DFT results

Compound; Case; Theory; Remark; Result
OH-terminated amorphous HfO2 (6.7 OH nm⁻²); "reaction Hf(NMe2)4 → HfC8H24N4(H)* (in which the surface's O-H bond parts, with what it took from the surface in brackets; Hf(NMe2)4 = tetrakis(dimethylamido)hafnium) at a full inhibitor layer of acetylacetone (enol) (bound by Hacac + OH* → C5H7O2* + H2O; 3.3 per nm²), 1.19 nm² cell, gas at 10 Pa"; transition-state theory on optB88-vdW//r2SCAN+rVV10; "not checked against measurements; one patch of a glass that a learned potential made; the product can fall back, so it assumes a further step that takes 1 s; with estimated vibrations"; "log10(r_net / s⁻¹) per site at 150 °C, competing reactions neglected -14.4; log10(r_net / s⁻¹) per site at 250 °C, competing reactions neglected -15.6; log10(r_net / s⁻¹) per site at 350 °C, competing reactions neglected -16.5"
Ru(0001) (clean surface); "reaction HfCp(OMe)3 → C8H13HfO3* + H* (by C-H scission; HfCp(OMe)3 = (cyclopentadienyl)trimethoxohafnium) at a full inhibitor layer of bis(dimethylamino)dimethylsilane (bound by SiMe2(NMe2)2 → SiC6H17N2* + ½ H2; 1.9 per nm²), 1.57 nm² cell, gas at 10 Pa"; transition-state theory on optB88-vdW//r2SCAN+rVV10; "not checked against measurements; an unconfirmed saddle; assumes that the H is carried off; with estimated vibrations"; "log10(r_net / s⁻¹) per site at 150 °C, competing reactions neglected -7.9; log10(r_net / s⁻¹) per site at 250 °C, competing reactions neglected -7.6; log10(r_net / s⁻¹) per site at 350 °C, competing reactions neglected -7.3"
OH-terminated amorphous Al2O3 (7.2 OH nm⁻²); "reaction Mo(CO)6 → Mo(CO)5* + CO at a full inhibitor layer of acetylacetone (enol) (bound by Hacac + OH* → C5H7O2* + H2O; 3.6 per nm²), 1.11 nm² cell, gas at 10 Pa"; transition-state theory on HSE06-D3(BJ)//r2SCAN+rVV10; "not checked against measurements; a surface atom is drawn up, over an unknown barrier; an unconfirmed saddle; one patch of a glass that a learned potential made; the slab has a lower form; with estimated vibrations"; "log10(r_net / s⁻¹) per site at 150 °C, competing reactions neglected -19.2; log10(r_net / s⁻¹) per site at 250 °C, competing reactions neglected -15.5; log10(r_net / s⁻¹) per site at 350 °C, competing reactions neglected -12.9"
methylated amorphous SiO2 (a model of SiOCH), with 2.8 Si-CH3 and 1.4 OH per nm²; "reaction Ru(tmm)(CO)3 → Ru(tmm)(CO)2* + CO (Ru(tmm)(CO)3 = tricarbonyl(trimethylenemethane)ruthenium) at a full inhibitor layer of acetic acid (bound by AcOH + OH* → C2H3O2* + H2O; 0.7 per nm²), 1.45 nm² cell, gas at 10 Pa"; transition-state theory on r2SCAN+rVV10; "not checked against measurements; an unconfirmed saddle; one patch of a glass that a learned potential made; the slab may have a lower form; with estimated vibrations"; "log10(r_net / s⁻¹) per site at 150 °C, competing reactions neglected -15.8; log10(r_net / s⁻¹) per site at 250 °C, competing reactions neglected -12.9; log10(r_net / s⁻¹) per site at 350 °C, competing reactions neglected -10.9"
bare W(110); "reaction C4H7O* + H2O → butanal + OH* at a full inhibitor layer of butanal (bound by butanal → C4H7O* + ½ H2; 4.0 per nm²), 1.48 nm² cell, gas at 10 Pa"; transition-state theory on rev-vdW-DF2//r2SCAN+rVV10; "r2SCAN+rVV10 missed its lab check on layers' densities and losses; a higher saddle may lie on the way; other bonds change too; the loss may only thin the layer"; "log10(r_net / s⁻¹) per site at 150 °C, competing reactions neglected -8.9; log10(r_net / s⁻¹) per site at 250 °C, competing reactions neglected -7.1; log10(r_net / s⁻¹) per site at 350 °C, competing reactions neglected -5.9; log10(r_net / s⁻¹) per site at 450 °C, competing reactions neglected -5.0"
a-Si3N4 surface bearing 4.3 NH2 groups and 4.3 NH groups per nm²; "reaction Mo(CO)6 → Mo(CO)5* + CO at a full inhibitor layer of butanal (bound by butanal → C4H8O*; 0.9 per nm²), 1.16 nm² cell, gas at 10 Pa"; transition-state theory on rev-vdW-DF2//r2SCAN+rVV10; "not checked against measurements; its edge-sharing tetrahedra may be unusually reactive; one patch of a glass that a learned potential made; the slab has a lower form; with estimated vibrations"; "log10(r_net / s⁻¹) per site at 150 °C, competing reactions neglected -9.1; log10(r_net / s⁻¹) per site at 250 °C, competing reactions neglected -7.4; log10(r_net / s⁻¹) per site at 350 °C, competing reactions neglected -6.3"
bare TiN(100); "reaction [C5H4N]* + Ru(tmm)(CO)3 → [C5H4N]Ru(tmm)(CO)2* + CO (Ru(tmm)(CO)3 = tricarbonyl(trimethylenemethane)ruthenium) at a full inhibitor layer of pyridine (bound by pyridine → C5H4N* + ½ H2; 4.5 per nm²), 1.78 nm² cell, gas at 10 Pa"; transition-state theory on r2SCAN+rVV10; "not checked against measurements; from a constrained structure, not a true saddle; its electronic state is in doubt; the final products' energy is unknown; with estimated vibrations"; "log10(r_net / s⁻¹) per site at 150 °C, competing reactions neglected -77.4; log10(r_net / s⁻¹) per site at 250 °C, competing reactions neglected -63.1; log10(r_net / s⁻¹) per site at 350 °C, competing reactions neglected -53.3"